Formula & Space group & System & Method & Result \\
\hline
As$_2$Bi$_2$HgIn & Pm & - & HSE12 & calculated band gap 0.00 eV \\
AuGaSr$_4$ & P4/mmm & - & MACE-MPA-0 (machine-learned potential) & VRH shear modulus G 13.56 GPa; Hill-averaged Young's modulus 33.74 GPa; single-crystal elastic constant C11 51.78 GPa; single-crystal elastic constant C12 10.41 GPa; single-crystal elastic constant C13 11.95 GPa; single-crystal elastic constant C33 30.40 GPa \\
Ga$_2$S$_4$Sb & I4/m & (001) biaxial strain, ε = +1.6% & MACE-MPA-0 (machine-learned potential) & E(ε) − E(0) 1.124 meV atom⁻¹; mean in-plane stress σ$_∥$ (positive = tensile) 0.412 GPa \\
PtS$_3$SeTa & P3m1 & - & rVV10 & atomic volume 20.6 Å^3/atom \\